DFT results

rev-vdW-DF2 run on La8P4S3 (C2/m) finished: calculated band gap = 0.0 eV
HSE06 run on InPS2Se2 (C2), (100)-oriented surface, film thickness 5.9 Å finished: electron affinity = 4.3 eV
LDA run on BaCd (Pm-3m), (110)-oriented surface, film thickness 8.8 Å (remark: doubtful: it includes the strain energy of another functional's geometry) finished: surface formation energy = 0.5 J/m²
HSE06 run on MnFeS3 (P21/m) finished: DOS near EF (about ±0.2 eV) = 0.245 states/eV per atom, electron spin polarization in an energy window around EF = 73.45 %, maximum spin magnetic moment on a single atom = 3.531 Bohr magnetons
HSE12s run on Nb5Fe (C2/m) finished: DOS near EF (about ±0.4 eV) = 0.826 states/eV per atom, electron spin polarization in an energy window around EF = -4.93 %, maximum spin magnetic moment on a single atom = 3.419 Bohr magnetons
PET-OMat-S (machine-learned potential) run on InGa6P2N2Sb3 (Cm) finished: arithmetic mean of the Voigt and Reuss shear moduli = 29.28 GPa, VRH Young's modulus = 75.85 GPa, maximum zone-centre phonon frequency ω_max of the modelled cell = 530.5 cm⁻¹, ν (Hill average) = 0.295, longitudinal wave velocity of the polycrystalline aggregate = 4.307 km/s, transverse elastic wave velocity in the polycrystal = 2.321 km/s
LDA run on GaAl2PAs2 (Immm), (001)-oriented surface, film thickness 17.0 Å finished: calculated band gap = 0.0 eV
OFR2 run on face-centered cubic nickel, substitutional Nb, 1 out of 27 (remark: doubtful: it includes the strain energy of another functional's geometry) finished: ΔE_sub = -0.7 eV
r²SCAN+SOC run on niobium diselenide (P63/mmc) finished: DOS near EF (about ±0.4 eV) = 0.600 states/eV per atom
r2SCAN run on BaPdAgZn (R3m) finished: cell volume per atom = 25 Å3/atom
HSE06 run on Nb3Ir4Zn (P4/mmm), (110)-oriented surface, film thickness 8.1 Å finished: calculated band gap = 0.0 eV
rMS-RPBEl run on Hf6PtTe2 (P-62m) (remark: doubtful: it includes the strain energy of another functional's geometry) finished: formation energy = -0.6 eV atom⁻¹